Calculated properties

Compound, Symmetry, System, Method, Remark, Ionization energy [eV]
beta-CsBiS2(001) surface, P21/c, 10.8 Å film, GGA-PBEsol, -, 4.36
La6PAs5(010) surface, C2/m, 12.9 Å film, r2SCAN meta-GGA, -, 3.46
Sn5SSe4, I4/mmm, "(100) surface, 8.4 Å film", r2SCAN meta-GGA, -, 4.76
Ti4CoBi2, I4/mcm, "(101) surface, 4.4 Å film", HSE06 hybrid DFT, -, 4.30
As2SSe2, R-3m, "two-dimensional (2D) nanosheet, 1 layer", rev-vdW-DF2, -, 5.55
Mg2SeTe, R3m, "(11-20) surface, 15.3 Å film", DFT-LDA, -, 5.87
Rb3LuF6, C2/m, "(010) surface, 6.6 Å film", r2SCAN meta-GGA, -, 6.29
Na3Sr2CaSb2Bi, Amm2, "(010) surface, 20.9 Å film", vdW-DF2, -, 3.15
delafossite ScAgO2, R-3m, "(11-20) surface, 6.4 Å film", MGGAC, -, 5.12
germanium monoxide (GeO), Pmn21, "two-dimensional (2D) nanosheet, 2 layers", TASK, -, 5.50
CaMg5Se6(010) surface, C2/m, 17.6 Å film, N12, -, 4.74
CsKZn2As2(11-20) surface, P-3m1, 6.3 Å film, HSE06 hybrid DFT, -, 4.02
Ga3B2P3Sb2(11-20) surface, R3m, 3.8 Å film, r2SCAN meta-GGA, -, 5.36
SnGeSTe, Pm, "sheet, 1 layer", HSE06 hybrid DFT, doubtful, 4.87
La2Se3, R-3c, "(0001) surface, 13.0 Å film", r2SCAN meta-GGA, -, 6.91
YTlSeTe(11-20) surface, P-6m2, 8.4 Å film, mBEEF, -, 4.92
Ga2AlB2P5(010) surface, Cm, 7.1 Å film, HSE06 hybrid DFT, -, 5.89
Sr3Cr2O8, C2, "(100) surface, 8.6 Å film", DFT-LDA, -, 3.84
GaAlSe3, C2/m, "two-dimensional (2D) nanosheet, 1 layer", r2SCAN+D4, -, 6.49
YBiO3(10-11) surface, R-3, 9.8 Å film, WC, -, 5.35
SnS2, -, "O substituting for S in a sheet, 1 in 24", r2SCAN meta-GGA, -, 7.05
BaMgAsF(100) surface, P4/nmm, 6.5 Å film, HSE06 hybrid DFT, -, 3.91
CdHgOSe(100) surface, Pca21, 6.7 Å film, r2SCAN meta-GGA, -, 5.65
In5GaTeSe5, Cm, "sheet, 1 layer", rVV10, doubtful, 5.79